Computed values

Hf-N bond-breaking reaction in wet etching of an oxidized hafnium nitride surface (modeled as the cluster Hf(OH)$_{3}$-NHHf(OH)$_{3}$) by aqueous H$_{3}$PO$_{4}$, 3 additional explicit water molecules, 1 M etchant, pathway in which the metal first binds the incoming group | LC-ωPBE-D3(BJ)/SMD//B3LYP-D4 (remark: this method missed its lab check; another path, with a much lower barrier, may be taken instead; rough, as its top isn't a saddle; the metal has fewer neighbors than in many solids, so may react far more easily than its film; the metal may hold too few waters; ωB97M-V's barriers on metals are below measured ones; forms with a further bridge, which can be much lower, were left out) | log10 k (Eyring, per bond, k in s⁻¹, 25 °C, 1 M etchant): 1.0
hydrolytic Si–N scission by the acid H$_{3}$O⁺(aq) in a Si(OH)$_{3}$-NHSiH$_{3}$ cluster representing silicon nitride, plus 4 explicit H2O, etchant conc. 1 M, proceeding associatively | PBE0-D3(BJ)/SMD//B3LYP-D4 (remark: this method missed its lab check; the change with temperature is unreliable; ωB97M-V's Si-N barriers are far below those from measured etch rates) | log10 k (Eyring, per bond, k in s⁻¹, 80 °C, 1 M etchant): 5.9 | log10 k (Eyring, per bond, k in s⁻¹, 160 °C, 1 M etchant): 5.3
aqueous oxidation of the Si-B bond of Si(OH)3-BH3⁻ (a cluster model of boron-doped silicon) by HO2⁻, 3 additional explicit water molecules, 1 M etchant, single-step oxidation | LC-ωPBE-D3(BJ)/SMD//B3LYP-D4 (remark: this method missed its lab check; the change with temperature is unreliable; continuum solvation is poor at so high a charge) | log10 k (Eyring, per bond, k in s⁻¹, 80 °C, 1 M etchant): -4.5
aqueous cleavage of the Si-O bond of Si(CH=CH2)(CH3)2-OSiH3 (a cluster model of a silylated oxide or low-k film) by water (helped by H3PO4), plus 3 explicit H2O, etchant conc. 1 M, proceeding associatively | PBE0-D3(BJ)/SMD//B3LYP-D4 (remark: this method missed its lab check; the change with temperature is unreliable) | log10 k (Eyring, per bond, k in s⁻¹, 80 °C, 1 M etchant): -4.1 | log10 k (Eyring, per bond, k in s⁻¹, 160 °C, 1 M etchant): -2.9
the aqueous oxidation of the Ge-Ge bond of Ge(GeH3)(OH)F-GeH3 (a cluster model of germanium) by peracetic acid, 3 further explicit waters, etchant at 1 mol/L, multistep oxidation | PBE0-D3(BJ)/SMD//B3LYP-D4 (remark: this method missed its lab check; the change with temperature is unreliable; B3LYP-D4 and ωB97M-V disagree, so the saddle may be misplaced; ωB97M-V's barriers for Ge and SiGe are far above those from measured etch rates) | log10 k (Eyring, per bond, k in s⁻¹, 80 °C, 1 M etchant): -1.4
the aqueous cleavage of the Si-O bond of SiH2(SiH3)-OH (a cluster model of silicon) by water, 3 further explicit waters, in pure water, associative path | r2SCAN-D4/SMD//B3LYP-D4 (remark: this method missed its lab check; the change with temperature is unreliable) | per-bond log10 TST rate (rate in s⁻¹) in water alone at T = 80 °C: -0.6 | per-bond log10 TST rate (rate in s⁻¹) in water alone at T = 160 °C: 0.3
aqueous-phase Si-N cleavage by HF + H₃PO₄ in Si(OH)₃-NHSi(OH)₃ (SiN cluster model), 3 further explicit waters, etchant at 1 mol/L, its parts already together, associative path | ωB97M-V/C-PCM//B3LYP-D4 (remark: this method missed its lab check; the change with temperature is unreliable; rough, as its top isn't a saddle; ωB97M-V's Si-N barriers are far below those from measured etch rates) | log10(k$_{Eyring}$/s⁻¹) per bond at 80 °C with 1 mol/L pre-associated etchant: 5.3 | log10(k$_{Eyring}$/s⁻¹) per bond at 160 °C with 1 mol/L pre-associated etchant: 4.5
H$_{3}$O⁺-assisted Si–O bond cleavage by HF in the low-k organosilicate cluster model Si(CH$_{3}$)$_{2}$(OH)-OSi(OH)$_{3}$ in aqueous solution, adduct-free direct pathway, 1 M etchant as a preformed complex, 3 added explicit waters | ωB97M-V/SMD//B3LYP-D4 (remark: this method missed its lab check) | log10(k$_{Eyring}$/s⁻¹) per bond at 25 °C with 1 mol/L pre-associated etchant: 0.3
the aqueous cleavage of the Si-H bond of SiH(SiH3)F-H (a cluster model of silicon) by HF2⁻, 3 further explicit waters, etchant at 1 mol/L, associative path | PBE0-D3(BJ)/SMD//B3LYP-D4 (remark: this method missed its lab check; the change with temperature is unreliable) | log10 k (Eyring, per bond, k in s⁻¹, 80 °C, 1 M etchant): 4.0
aqueous-phase Si-O bond-breaking reaction between the H$_{2}$F$_{3}$⁻ anion and Si(OH)F$_{2}$-OH, plus 3 explicit H2O, etchant conc. 1 M, proceeding associatively | ωB97M-V/C-PCM//B3LYP-D4 (remark: this method missed its lab check; the change with temperature is unreliable) | log10 k (Eyring, per bond, k in s⁻¹, 80 °C, 1 M etchant): 6.3
aqueous cleavage of the Zn-O bond of Zn(OH)(H2O)2-OZn(OH)(H2O)2 (a cluster model of an oxide of In, Ga, Zn or Sn, such as IGZO or ITO) by HF with H3O⁺, 3 extra explicit H2O, [preassociated etchant] = 1 M, via initial coordination of the entering group to the metal | PBE0-D3(BJ)/SMD//B3LYP-D4 (remark: this method missed its lab check; the change with temperature is unreliable; the metal has fewer neighbors than in many solids, so may react far more easily than its film; the metal may hold too few waters; ωB97M-V's barriers on metals are below measured ones; forms with a further bridge, which can be much lower, were left out) | log10(k$_{Eyring}$/s⁻¹) per bond at 80 °C with 1 mol/L pre-associated etchant: 7.3
aqueous etching of the Si–O linkage of the cluster Si(OH)$_{3}$-OB(OH)$_{2}$, modelling borosilicate glass, by HF in combination with HCl, explicit solvation by 3 extra waters, 1 molar etchant in preassociated form, associative channel | PBE0-D3(BJ)/SMD//B3LYP-D4 (remark: this method missed its lab check; the change with temperature is unreliable) | log10(k$_{Eyring}$/s⁻¹) per bond at 80 °C with 1 mol/L pre-associated etchant: 3.1
aqueous Si(OSiH$_{3}$)F$_{2}$-OSiH$_{3}$ + OH⁻ reaction (Si–O cleavage, SiO$_{2}$ cluster model), plus 6 explicit H2O, etchant conc. 1 M, proceeding associatively | LC-ωPBE-D3(BJ)/SMD//B3LYP-D4 (remark: this method missed its lab check; the change with temperature is unreliable) | log10 k (Eyring, per bond, k in s⁻¹, 80 °C, 1 M etchant): 3.0
aqueous cleavage of the Ti-N bond of Ti(NH2)3-NHTi(NH2)3 (a cluster model of a nitrogen-rich nitride of Ti) by OH⁻, 3 more waters included explicitly, 1 mol dm⁻³ etchant, proceeds by hydrolysis | LC-ωPBE-D3(BJ)/SMD//B3LYP-D4 (remark: this method missed its lab check; the metal has fewer neighbors than in many solids, so may react far more easily than its film; the metal may hold too few waters; ωB97M-V's barriers on metals are below measured ones; forms with a further bridge, which can be much lower, were left out) | log10 k (Eyring, per bond, k in s⁻¹, 25 °C, 1 M etchant): 7.3
peroxyacetic acid/HF oxidation of the Si-Si bond in the silicon cluster model SiH(SiH$_{3}$)F-SiH$_{3}$, in water, stepwise oxidation by 1 molar preassociated etchant with 3 added explicit waters | ωB97M-V/C-PCM//B3LYP-D4 (remark: this method missed its lab check; the change with temperature is unreliable) | log10(k$_{Eyring}$/s⁻¹) per bond at 80 °C with 1 mol/L pre-associated etchant: -2.3
Si–Si bond scission by aqueous HF$_{2}$⁻ in Si(OH)$_{3}$-Si(GeH$_{3}$)$_{3}$ (SiGe cluster model), plus 3 explicit H2O, etchant conc. 1 M, proceeding associatively | LC-ωPBE-D3(BJ)/SMD//B3LYP-D4 (remark: this method missed its lab check; the change with temperature is unreliable) | log10 k (Eyring, per bond, k in s⁻¹, 80 °C, 1 M etchant): 2.4
water-induced Si–O bond scission in aqueous Si(OSiH$_{3}$)F$_{2}$-OSiH$_{3}$ (a molecular model of SiO$_{2}$), neat H₂O, associative path, 6 added explicit H₂O | ωB97M-V/C-PCM//B3LYP-D4 (remark: this method missed its lab check; the change with temperature is unreliable) | per-bond log10 TST rate (rate in s⁻¹) in water alone at T = 80 °C: 4.1 | per-bond log10 TST rate (rate in s⁻¹) in water alone at T = 160 °C: 3.9
the aqueous cleavage of the Si-Si bond of SiH3-SiH3 (a cluster model of silicon) by F⁻, no further explicit waters, etchant at 1 mol/L, associative path | DLPNO-CCSD(T)/CBS//B3LYP-D4 plus ωB97M-V/SMD solvation (remark: this method missed its lab check; the change with temperature is unreliable; rough, as its top isn't a saddle; with so few waters the barrier may be far off) | log10 k (Eyring, per bond, k in s⁻¹, 80 °C, 1 M etchant): 8.1
aqueous cleavage of the Si-Si bond of SiH2-SiH2 in the ring SiH2(SiH2)4 (a cluster model of amorphous silicon) by HF, direct mechanism with no adduct intermediate, 3 additional explicit waters, etchant concentration 1 mol/L | DLPNO-CCSD(T)/CBS//B3LYP-D4 plus ωB97M-V/SMD solvation (remark: this method missed its lab check; the change with temperature is unreliable) | log10 k (Eyring, per bond, k in s⁻¹, 80 °C, 1 M etchant): -6.3
water-induced Zr–O bond scission in aqueous Zr(OH)$_{3}$-OZr(OH)$_{3}$ (a molecular model of ZrO$_{2}$), hydrolysis pathway, in pure water, 6 extra water molecules treated explicitly | LC-ωPBE-D3(BJ)/SMD//B3LYP-D4 (remark: this method missed its lab check; the change with temperature is unreliable; the metal has fewer neighbors than in many solids, so may react far more easily than its film; the metal may hold too few waters; ωB97M-V's barriers on metals are below measured ones; forms with a further bridge, which can be much lower, were left out) | per-bond log10 TST rate (rate in s⁻¹) in water alone at T = 80 °C: 6.3 | per-bond log10 TST rate (rate in s⁻¹) in water alone at T = 160 °C: 7.4
Si–H bond of SiH(GeH$_{3}$)$_{2}$–H, a SiGe cluster model, cleaved by HF$_{2}$⁻ with NH$_{4}$⁺ in water, explicit solvation by 3 extra waters, 1 molar etchant in preassociated form, associative channel | r2SCAN-D4/SMD//B3LYP-D4 (remark: this method missed its lab check; the change with temperature is unreliable) | log10(k$_{Eyring}$/s⁻¹) per bond at 80 °C with 1 mol/L pre-associated etchant: 0.7
water-induced W–O bond scission in aqueous WO$_{2}$(OH)-OWO$_{2}$OH (a molecular model of WO$_{3}$), hydrolysis pathway, in pure water, 4 extra water molecules treated explicitly | PBE0-D3(BJ)/SMD//B3LYP-D4 (remark: this method missed its lab check; the change with temperature is unreliable; the metal has fewer neighbors than in many solids, so may react far more easily than its film; the metal may hold too few waters; ωB97M-V's barriers on metals are below measured ones; forms with a further bridge, which can be much lower, were left out) | per-bond log10 TST rate (rate in s⁻¹) in water alone at T = 80 °C: 6.5 | per-bond log10 TST rate (rate in s⁻¹) in water alone at T = 160 °C: 7.6
attack of the HO$_{2}$⁻ anion on the Si-N bond of the silicon nitride model cluster Si(NHSiH$_{3}$)(NH$_{2}$)$_{2}$-NH$_{2}$ in aqueous solution, cleaving it with the O-O bond of the anion preserved, plus 3 explicit H2O, etchant conc. 1 M, proceeding associatively | PBE0-D3(BJ)/SMD//B3LYP-D4 (remark: this method missed its lab check; the change with temperature is unreliable; ωB97M-V's Si-N barriers are far below those from measured etch rates) | log10 k (Eyring, per bond, k in s⁻¹, 80 °C, 1 M etchant): 5.3
In–O bond cleavage in the In silicate cluster model [In(OH)$_{3}$-OSi(OH)$_{3}$]⁻ by HF$_{2}$⁻ in aqueous solution, 3 additional explicit water molecules, 1 M etchant, pathway in which the metal first binds the incoming group | ωB97M-V/C-PCM//B3LYP-D4 (remark: this method missed its lab check; the change with temperature is unreliable; continuum solvation is poor at so high a charge; the metal has fewer neighbors than in many solids, so may react far more easily than its film; the metal may hold too few waters; ωB97M-V's barriers on metals are below measured ones; forms with a further bridge, which can be much lower, were left out) | log10 k (Eyring, per bond, k in s⁻¹, 80 °C, 1 M etchant): 8.6
the aqueous cleavage of the Si-O bond of Si(NH2)2(OH)-OSiH3 (a cluster model of silicon oxynitride) by HF2⁻ with NH4⁺, 3 further explicit waters, etchant at 1 mol/L, its parts already together, associative path | r2SCAN-D4/SMD//B3LYP-D4 (remark: this method missed its lab check; the change with temperature is unreliable; probably overstates the barrier, as another protonated group would leave first) | log10(k$_{Eyring}$/s⁻¹) per bond at 80 °C with 1 mol/L pre-associated etchant: 1.2
the aqueous cleavage of the Sn-O bond of Sn(OH)3-OGa(OH)2(H2O) (a cluster model of an oxide of In, Ga, Zn or Sn, such as IGZO or ITO) by acid hydrolysis with H3O⁺, 3 further explicit waters, etchant at 1 mol/L, hydrolysis | LC-ωPBE-D3(BJ)/SMD//B3LYP-D4 (remark: this method missed its lab check; the change with temperature is unreliable; the metal has fewer neighbors than in many solids, so may react far more easily than its film; the metal may hold too few waters; ωB97M-V's barriers on metals are below measured ones; forms with a further bridge, which can be much lower, were left out) | log10 k (Eyring, per bond, k in s⁻¹, 80 °C, 1 M etchant): 5.1 | log10 k (Eyring, per bond, k in s⁻¹, 160 °C, 1 M etchant): 6.4
aqueous cleavage of the Si-O bond of Si(CH=CH2)(CH3)2-OSiH3 (a cluster model of a silylated oxide or low-k film) by HF with H3O⁺, adduct-free direct pathway, 1 M etchant as a preformed complex, 3 added explicit waters | r2SCAN-D4/SMD//B3LYP-D4 (remark: this method missed its lab check; the change with temperature is unreliable) | log10(k$_{Eyring}$/s⁻¹) per bond at 80 °C with 1 mol/L pre-associated etchant: -1.1
the aqueous cleavage of the Sn-O bond of Sn(CH3)(OH)2-OSn(OH)2CH3 (a cluster model of a tin-oxo resist) by Cl⁻, 3 further explicit waters, etchant at 1 mol/L, a path on which the metal first binds the new group | PBE0-D3(BJ)/SMD//B3LYP-D4 (remark: this method missed its lab check; the metal has fewer neighbors than in many solids, so may react far more easily than its film; the metal may hold too few waters; ωB97M-V's barriers on metals are below measured ones; forms with a further bridge, which can be much lower, were left out) | log10 k (Eyring, per bond, k in s⁻¹, 25 °C, 1 M etchant): 7.8
H$_{3}$O⁺-assisted Si–C bond cleavage by HF in the low-k organosilicate cluster model Si(OH)$_{2}$F-CH$_{3}$ in aqueous solution, explicit solvation by 3 extra waters, 1 molar etchant in preassociated form, associative channel | LC-ωPBE-D3(BJ)/SMD//B3LYP-D4 (remark: this method missed its lab check; the change with temperature is unreliable) | log10(k$_{Eyring}$/s⁻¹) per bond at 80 °C with 1 mol/L pre-associated etchant: -11.6
the aqueous cleavage of the Ge-O bond of GeF3-OGe(OH)3 (a cluster model of GeO2) by H2O2 (keeping its O-O bond), 3 further explicit waters, etchant at 1 mol/L, associative path | PBE0-D3(BJ)/SMD//B3LYP-D4 (remark: this method missed its lab check; the change with temperature is unreliable) | log10 k (Eyring, per bond, k in s⁻¹, 80 °C, 1 M etchant): 6.8
the aqueous cleavage of the Ga-O bond of Ga(OH)F(H2O)-OGa(OH)2(H2O) (a cluster model of Ga2O3) by HCl, 3 further explicit waters, etchant at 1 mol/L, its parts already together, a path on which the metal first binds the new group | PBE0-D3(BJ)/SMD//B3LYP-D4 (remark: this method missed its lab check; the metal has fewer neighbors than in many solids, so may react far more easily than its film; the metal may hold too few waters; ωB97M-V's barriers on metals are below measured ones; forms with a further bridge, which can be much lower, were left out) | log10(k$_{Eyring}$/s⁻¹) per bond at 25 °C with 1 mol/L pre-associated etchant: 4.6
H$_{3}$O⁺-assisted hydrolysis of the Hf–N bond of Hf(OH)$_{3}$-NHHf(OH)$_{3}$ (a model cluster for the oxidized hafnium nitride surface) in water, 3 more waters included explicitly, 1 mol dm⁻³ etchant, proceeds by hydrolysis | r2SCAN-D4/SMD//B3LYP-D4 (remark: this method missed its lab check; the change with temperature is unreliable; the vibrations don't confirm a saddle; the metal has fewer neighbors than in many solids, so may react far more easily than its film; the metal may hold too few waters; ωB97M-V's barriers on metals are below measured ones; forms with a further bridge, which can be much lower, were left out) | log10 k (Eyring, per bond, k in s⁻¹, 80 °C, 1 M etchant): 5.3 | log10 k (Eyring, per bond, k in s⁻¹, 160 °C, 1 M etchant): 6.8